DFT results

Crystal & Space group & System & Functional & Remark & ⁹¹Zr anisotropic hyperfine coupling constant b (A∥ = a + 2b) [MHz] \\
\hline
monoclinic ZrO2 & P21/c & F on O's site next to a vacancy of O, charge 0, spin 1/2, on the O site with 4 Zr at a mean 2.21 Å and the O site with 3 Zr at a mean 2.09 Å, about C1 symmetry, nucleus: Zr with 6 O at 2.09 to 2.26 Å, 3.34 Å from the atom with the most spin & r2SCAN on HSE06 geometries & hardly checked against measurements for such a metal; the orbital term is left out, and may be large; the isotropic part lacks core polarization; in a test radical the isotropic part was over 25% off the all-electron value & -6.53 \\